Simulation summary

r²SCAN on HSE06 geometries predicts that La on the Hf site neighboring W on the Hf site in monoclinic HfO2 [P2_1/c] (charge +2, spin 1/2, about C1 symmetry, nucleus: Hf with 7 O at 2.00 to 2.57 Å, 2.19 Å from the atom with the most spin) has a Voronoi atomic spin population ρ of -0.013 electrons.